## Ru2ClBr5 [Amm2], S substituting for Br (site 3 of 3), 20% S
DFT-LDA results
average DOS within approximately ±0.4 eV of the Fermi level: 0.692 states/eV per atom

## SrHg2Si2 [Imm2, orthorhombic], Al dopant on a Si site (5-fold site), 25% Al-doped, at a (001) biaxial strain of -1.2% (ordered structure's axes)
GGA-PBE results
average DOS within approximately ±0.4 eV of the Fermi level: 0.309 states/eV per atom

## Ti2NP [R-3m]
GGA-PBE results
formation energy: -1.33 eV/atom

## ZnCd2Te3 [Cm, monoclinic]
GGA-PBEsol results
volume per atom: 32.0 A^3/atom

## SrCu2O3 [Cmmm], N substituting for O (3-fold site), 16.7% N
GGA-PBEsol results
unit cell dimension a: 3.870 angstrom
lattice constant b: 11.51 angstrom
c: 3.538 angstrom
doped-site bond distance d_avg, averaged over the 3 nearest neighbours: 1.876 angstrom
ΔV/V (per-atom volumes): 0.364 %

## LaRu2P2 [I4/mmm, tetragonal], (101) surface, 7.5 Å thick layer
r2SCAN+rVV10 results
average DOS within approximately ±0.2 eV of the Fermi level: 0.717 states/eV per atom

## HfSnGe2O8 [I-4]
MACE-MPA-0 (machine-learned potential) results
volume per atom: 10.6 A^3/atom

## CdHgS2 [Pca21, orthorhombic], (100) surface, 3.6 Å thick layer
GGA-PBE results
remark: doubtful: it includes the strain energy of another functional's geometry
surface energy per unit area: 0.17 J m-2

## Li3Pb [Fm-3m, cubic]
GGA-PBE results
average DOS within approximately ±0.4 eV of the Fermi level: 0.330 states/eV per atom

## CdCl2 [R-3m], sheet, 3 layers
rSCAN results
ionization potential (IP): 8.42 eV

## ordered inverse spinel Zn2TiO4, neutral Ti-site vacancy, calculated in a cell of 28 atoms
GGA-PBE results
maximum site-projected spin moment: 0.582 μB

## Bi2O2Te [I4/mmm, tetragonal], (101) surface, 11.4 Å thick layer
GGA-PBEsol results
surface energy per unit area: 0.50 J m-2

## Ta3NbC4 [Pm-3m]
r2SCAN meta-GGA results
bulk elastic modulus: 333 GPa

## GaAl3N4 [P3m1, trigonal]
GGA-PBEsol results
remark: doubtful: it includes the strain energy of another functional's geometry
formation energy: -1.21 eV/atom

## Ge [Cmcm, orthorhombic], (001) surface, 13.2 Å thick hydrogen-passivated film
r2SCAN meta-GGA results
remark: doubtful: the k-points may have missed a band edge, or a crossing of bands
E_vac − E_CBM: 3.76 eV

## GaAl2PAs2 [Imm2, orthorhombic], (100) surface, 8.0 Å thick layer
HSE06 hybrid DFT results
calculated energy band gap: 1.97 eV

## Li3AlGa2S6 [C2, monoclinic]
PET-OMat-S+D3(BJ) (machine-learned potential) results
formation energy: -1.02 eV/atom

## InPS4 [I-4, tetragonal], neutral antisite In on the P sublattice, calculated in a cell of 30 atoms
GGA-PBEsol results
mean outward relaxation of the nearest neighbours around the defect: 0.393 angstrom
largest atomic shift in the host crystal: 0.449 angstrom

## WMo2 [Fmmm, orthorhombic], (100) surface, 7.8 Å thick layer
GGA-PBEsol results
work function φ: 4.18 eV

## Ba2P [R-3m], (10-11) surface, 3.9 Å film
MS2 results
remark: doubtful: it includes the strain energy of another functional's geometry
surface energy per unit area: 0.42 J m-2

## Al5P2As3 [R3m, rhombohedral], neutral Al-site vacancy (site 3 of 5), calculated in a cell of 70 atoms
GGA-PBE results
mean outward relaxation of the nearest neighbours around the defect: 0.038 angstrom
largest atomic shift in the host crystal: 0.177 angstrom

## Janus PtSSe [P3m1], sheet, 3 layers
PBE+D3(BJ) results
remark: doubtful
average DOS within approximately ±0.2 eV of the Fermi level: 0.155 states/eV per atom

## Ag [Fm-3m], neutral C interstitial, 27-atom cell, from the pure elements
WC results
remark: doubtful: it includes the strain energy of another functional's geometry
defect formation energy: 3.61 eV

## Zr2CO [P4/mmm, tetragonal]
GGA-PBE results
average DOS within approximately ±0.2 eV of the Fermi level: 0.360 states/eV per atom
average v_F: 7.479 10⁵ m/s

## LaCuGa3 [I4mm, tetragonal], neutral La-site vacancy, 25-atom supercell, referenced to the pure elements
DFT-LDA results
remark: doubtful: it includes the strain energy of another functional's geometry
defect formation energy: 4.40 eV

## HfTiO4 [P2/c, monoclinic]
r2SCAN meta-GGA results
calculated energy band gap: 3.31 eV
expt.: HfTiO4 (orthorhombic, Pbcn): optical gap 3.42 eV (film, annealed, indirect allowed transition, XPS Hf:Ti 0.38:0.62, optical absorption)

## Nb2WCN2 [P3m1, trigonal], neutral N-site vacancy (next to 3 Nb and 3 W), calculated in a cell of 24 atoms
GGA-PBE results
average DOS within approximately ±0.4 eV of the Fermi level: 0.395 states/eV per atom

## BiSbSe2Te, 2D sheet
GGA-PBEsol results
remark: doubtful: it includes the strain energy of another functional's geometry
enthalpy of mixing from the two-dimensional end members Bi2Se2Te and Sb2Se2Te of the same structure type: -1.110 meV per atom

## WSSe [R3m, rhombohedral], 2D sheet, 3 monolayers
r2SCAN meta-GGA results
remark: doubtful
E_vac − E_CBM: 5.51 eV

## YScInN3 [I4mm], (110) surface, 9.4 Å film
GGA-PBE results
E_vac − E_CBM: 2.79 eV

## La3YZr4O14 [R-3m, rhombohedral]
PW91 results
remark: doubtful: it includes the strain energy of another functional's geometry
energy of mixing ΔE_mix (reference states: La2Zr2O7 and Y2Zr2O7, both in space group Fd-3m): 1.992 meV per atom

## Ga15Ge2As10Sb3 [Cm], close pair
DFT-LDA results
remark: doubtful
pair interaction energy E_int (negative values indicate attraction): 0.124 eV